Computed values

DFT-r2SCAN run on a-InGaZnO4 model prepared by cooling at 3 K/ps, In atom (bonded to 5 O; 3.17 Å from the defect) at interstitial H (charge -1; as a hydroxyl; nearest metals Ga at 2.3 Å, Ga at 2.5 Å, In at 2.7 Å, In at 2.9 Å and Ga at 2.9 Å) (remark: not checked against measurements; a learned potential made the glass; it may ionize in a larger cell; metals trap two of the electrons, and in HSE06 such forms are almost never as stable as charge +1; includes a lasting rearrangement of the glass; without the cell's charged background, about 0.2 eV higher per unit of positive charge; with the core hole its sign may differ) finished: initial-state indium 1s core-electron binding energy minus its mean value in the film without defects = 0.39 eV, initial-state contribution to the In 1s binding energy shift, referenced to the same atom with no defect present = 0.11 eV